Computed values

compound; space group; system; theory; remark; substitution energy E_sub [eV]
Mg2Pd5P2; P4/mmm; Au substituting for Pd (Au_Pd) (14-fold site), 1 in 20; r²SCAN-L; doubtful: it includes the strain energy of another functional's geometry; 0.29
SrCu2Si2; I4/mmm; Ag substituting for Cu (Ag_Cu), 1 in 10; GGA-PBEsol; -; 0.26
NaAgIn2Te4; I-4; Pb substituting for Ag, 1 in 4; r²SCAN+rVV10+SOC; doubtful: it includes the strain energy of another functional's geometry; 0.98
Nb3Au2; I4/mmm; Ag substituting for Au (Ag_Au), 1 in 10; SevenNet-0 (machine-learned potential); -; 0.46